DFT results

Formula & System & Functional & Result \\
\hline
HfSSe & phosphorus dopant on a sulfur site (PS) in a sheet, doped with 8.33% phosphorus & DFT (PBEsol) & vertical height h between the lowest and highest atoms 3.296 angstrom; mean dopant-site bond length (CN = 3) 2.495 angstrom; relative change in area per atom 1.558 % \\
ferrous sulfide (FeS) & gold dopant on an iron site (AuFe) in a sheet, doped with 5.56% gold & DFT-LDA & vertical height h between the lowest and highest atoms 2.549 angstrom; mean dopant-site bond length (CN = 4) 2.401 angstrom; relative change in area per atom 1.604 % \\
BiInSe3 & neutral indium-site vacancy (VIn) in a sheet, 35-atom supercell & DFT (PBEsol) & vertical height h between the lowest and highest atoms 6.655 angstrom; avg. 1NN radial relaxation around the defect (+ outward, − inward) -0.107 angstrom; maximum host-atom displacement 0.313 angstrom \\
molybdenum(IV) sulfide (MoS2) & neutral molybdenum-site vacancy (VMo) in a sheet, +1.5% in-plane biaxial strain, 36-atom supercell & DFT-LDA & vertical height h between the lowest and highest atoms 3.109 angstrom; avg. 1NN radial relaxation around the defect (+ outward, − inward) 0.068 angstrom; maximum host-atom displacement 0.075 angstrom \\
BiSbTe3 & neutral bismuth on the tellurium site (BiTe) (next to 1 Bi and 2 Sb) in a sheet, 20-atom supercell & DFT (PBE) & vertical height h between the lowest and highest atoms 7.657 angstrom; avg. 1NN radial relaxation around the defect (+ outward, − inward) -0.064 angstrom; maximum host-atom displacement 0.135 angstrom \\
platinum(IV) selenide (PtSe2) & neutral platinum-site vacancy (VPt) in a sheet, 36-atom supercell & DFT (PBE) & vertical height h between the lowest and highest atoms 3.674 angstrom; avg. 1NN radial relaxation around the defect (+ outward, − inward) -0.092 angstrom; maximum host-atom displacement 0.653 angstrom \\
ordered BiSbSe0.5Te2.5 & neutral bismuth-site vacancy (VBi) (next to 2 Se and 4 Te) in a sheet, 20-atom supercell & DFT (PBEsol) & vertical height h between the lowest and highest atoms 7.454 angstrom; avg. 1NN radial relaxation around the defect (+ outward, − inward) -0.295 angstrom; maximum host-atom displacement 1.841 angstrom \\
BiSb3Te4Se2 & neutral antimony on the selenium site (SbSe) (site 2 of 2) in a sheet, 20-atom supercell & DFT (PBE) & vertical height h between the lowest and highest atoms 7.640 angstrom; avg. 1NN radial relaxation around the defect (+ outward, − inward) -0.017 angstrom; maximum host-atom displacement 0.134 angstrom \\
SnPt2S3Se3 & neutral selenium-site vacancy (VSe) (site 3 of 3) in a sheet, 27-atom supercell & r2SCAN meta-GGA & vertical height h between the lowest and highest atoms 3.011 angstrom; avg. 1NN radial relaxation around the defect (+ outward, − inward) 0.053 angstrom; maximum host-atom displacement 0.215 angstrom \\
SnSe2 & Bi substituting for Sn in a sheet, 25% Bi & DFT (PBE) & vertical height h between the lowest and highest atoms 3.256 angstrom; mean dopant-site bond length (CN = 6) 2.875 angstrom; relative change in area per atom 2.403 % \\
germanium(IV) selenide (GeSe2) & aluminum dopant on a germanium site (AlGe) in a sheet, doped with 12.5% aluminum & DFT (PBE) & vertical height h between the lowest and highest atoms 3.150 angstrom; mean dopant-site bond length (CN = 4) 2.429 angstrom; relative change in area per atom -1.252 % \\
HfSTe & neutral hafnium-site vacancy (VHf) in a sheet, 36-atom supercell & DFT (PBEsol) & vertical height h between the lowest and highest atoms 3.398 angstrom; avg. 1NN radial relaxation around the defect (+ outward, − inward) 0.223 angstrom; maximum host-atom displacement 0.223 angstrom \\